cubic HfCrRuAl in F-43m, titanium at the chromium position (TiCr), site fraction 1/8 by PBEsol+DMFT => largest lasting moment of a d shell in the paramagnet 3.121 μB, largest instantaneous moment of a d shell 3.412 μB